DFT results

Compound & Space group & Case & Method & Remark & Surface energy [J/m²] \\
\hline
Au2Sr4N (100) & I4/mmm & 5.1 Å thick & MACE-MPA-0 (machine-learned potential) & - & 0.29 \\
ordered Mg0.5Zn0.5O (100) & Pmma & 19.1 Å thick & DFT-PBEsol & - & 0.88 \\
MnSrF6 (11-20) & R-3m & 3.6 Å thick & PBEsol+U & - & 0.34 \\
SnPt3Sc2 (10-10) & P-3m1 & 8.0 Å thick & DFT-r2SCAN & - & 1.22 \\
Mg3ZrAu2 & Pmc21 & (110) surface, 12.1 Å film & mBEEF & doubtful: it includes the strain energy of another functional's geometry & 1.32 \\
Cu2Ag7 (10-10) & P-3m1 & 9.8 Å thick & DFT-PBEsol & - & 1.12 \\
Mo2Hf2C3 (110) & C2/m & 9.0 Å thick & DFT-r2SCAN & - & 2.94 \\
LaLuO2 (11-20) & R-3m & 6.7 Å thick & DFT-PBEsol & - & 1.56 \\
Sn2Cu2La3 (100) & Immm & 4.4 Å thick & DFT-r2SCAN & - & 1.02 \\
Pd3PtW2 (110) & Pmm2 & 9.0 Å thick & DFT-r2SCAN & - & 2.10 \\
Ga6Mg2Ba (100) & Immm & 4.3 Å thick & DFT-HSE06 & doubtful: it includes the strain energy of another functional's geometry & 0.67 \\
Ag4CoSc5 (110) & P4/mmm & 6.9 Å thick & r²SCAN+rVV10 & - & 1.50 \\
VAl5 & P6322 & (10-10) surface, 4.2 Å film & DFT-r2SCAN & - & 1.61 \\
HgAg2SiS3Se (010) & Cm & 11.8 Å thick & DFT-PBEsol & - & 0.34 \\
Ta5Ru6Cu & Immm & (001) surface, 13.1 Å film & DFT-PBEsol & - & 2.70 \\
Rh4Co & I4/m & (110) surface, 4.2 Å film & DFT-r2SCAN & - & 2.54 \\